Simulation summary

formula & symmetry & method & remark & result \\
\hline
GeNb$_{16}$V$_{15}$O$_{80}$ & Cm, #8 & r2SCAN meta-GGA & the magnetic order is undecided & magnetic moment 0.0 μB/atom \\
C40 niobium disilicide & - & r2SCAN meta-GGA & - & highest vibration at Γ, without the longitudinal shift 396 cm⁻¹ \\
LaAs2P3 & P21/m & r²SCAN+rVV10 & - & volume 22 Å³/atom \\
TiMo$_2$C$_2$ & C2/c, #15 & r2SCAN meta-GGA & - & density 7.49 g/cm³; energy above competing phases 105 meV/atom; cohesive energy 6.64 eV/atom; states at Fermi level 0.42 per eV per atom \\
BaRuP & P4/nmm, #129 & r2SCAN meta-GGA & - & density 5.43 g/cm³; energy above competing phases -16 meV/atom; cohesive energy 4.89 eV/atom; states at Fermi level 0.58 per eV per atom \\
HfMnSi(210) surface & Pnma, #62 & r2SCAN meta-GGA & - & work function 4.4 eV \\
Li$_2$Gd$_2$Sb$_2$Se$_9$ & Pbam, #55 & r²SCAN+rVV10 & - & bulk modulus 35 GPa \\
CdGa$_2$SnP$_4$ & I$\bar{4}$2m, #121 & HSE06+D3 & - & theoretical band gap 1.9 eV \\
Ti$_2$PbC MAX phase & - & r²SCAN+rVV10 & - & bulk modulus 135 GPa \\
SrCu2O4 & I41/a & r²SCAN+rVV10 & - & density 5.59 g/cm³; energy above competing phases -98 meV/atom; cohesive energy 4.60 eV/atom \\
Ba$_7$CaSn$_{12}$O$_{32}$ & Cm, #8 & r²SCANh & - & theoretical band gap 3.7 eV \\
In$_{12}$Ta(PF$_6$)$_{11}$F$_6$ & P$\bar{3}$m1, #164 & r2SCAN meta-GGA & - & volume 15 Å³/atom \\
1T-ZrS2 & P-3m1 & evGW0 from r²SCAN & - & least direct gap by evGW0 2.73 eV \\
Sr3PdGe3 & C2/m & r²SCAN+rVV10 & - & shear modulus 30 GPa; Young's modulus 74 GPa \\
beta-disilver carbonate(0001) surface & - & r2SCAN meta-GGA & perhaps lowered by a distortion & surface energy 0.3 J/m2 \\
BaZn2Al5 & Immm & r2SCAN meta-GGA & - & mean energy of a set of vacancies 0.55 eV \\